First-principles data

| crystal | symmetry | system | method | remark | result |
|---|---|---|---|---|---|
| (0001) face of beta-Si3N4 carrying 6.0 NH2 sites and 6.0 NH sites per nm² | - | band of the N-N stretch of NH2 bonded to N (one mode per cell) at the reacting site after the step N-MoF5* + N2H4 → N-MoF4(NHNH2)* + HF (earlier: MoF6 binds at N-H and loses F as HF; one surface proton had also moved), 1.5 nm² per periodic cell | r2SCAN+rVV10 | such values missed their lab check in r2SCAN+rVV10; the product may have lower forms | ν̃_harm 1207 cm^-1 |
| α-cristobalite SiO2(101) surface with 2.4 trimethylsiloxy and 2.4 OH groups per nm² | - | band of the rock of CH3 bonded to Si (the 2nd highest in wavenumber of 3 such; one mode per cell) at the reacting site before the step O-H* + HfCl4 → O-HfCl3* + HCl, 1.6 nm² per periodic cell | rev-vdW-DF2 | such values missed their lab check in r2SCAN+rVV10; one of several forms of this termination; less sure, as it couples to atoms that were held | ν̃_harm 729 cm^-1 |
| o-hafnium(IV) oxide | No. 29 | C–C defect pair (C_O–C_O), charge +4, at a 4-fold site of O, C1 symmetry, local vibrational mode: the highest of 4, shared by the defect's C and C | r2SCAN | its lab check passed, but had no case like this | ν_harm 1505 cm^-1; harmonic vibrational frequency with carbon-13 substituted for both of the defect's carbon-12 atoms 1447 cm^-1 |
| otherwise H-covered Si(111) | - | band of the scissor of SiH2 bonded to Cl and Si (one mode per cell) at the reacting site after the step SiH2Cl2(g) → SiH2Cl* + Cl* (at two neighbouring top atoms (bare Si and bare Si)), 1.2 nm² cell | rev-vdW-DF2 | the product may have lower forms | ν̃_harm 894 cm^-1 |
| pristine Ru(0001) | - | band of the C-O stretch of CO bonded to Ni (one mode per cell) at the reacting site after the step Ni(CO)4 → Ni(CO)3* + CO*, 1.0 nm² per periodic cell | rev-vdW-DF2 | such values missed their lab check in r2SCAN+rVV10; the product may have lower forms | ν̃_harm 2052 cm^-1 |
| gallium mononitride (GaN) | - | B–O defect pair (B_Ga–O_N), charge +1, Cs symmetry, local vibrational mode: the 3rd highest of 10, mostly of atoms other than the defect's B and O | HSE06 at r2SCAN's lattice | - | ν_harm 810 cm^-1 |
| 4H-carborundum | No. 186 | Al–vacancy defect pair (Al_Si–v_C), 4H polytype, charge -1, Cs symmetry, local vibrational mode: the only one, mostly of atoms other than the defect's Al, in a phonon gap | r2SCAN | its lab check passed, but had no case like this; the ground state's spin is unsure | ν_harm 690 cm^-1 |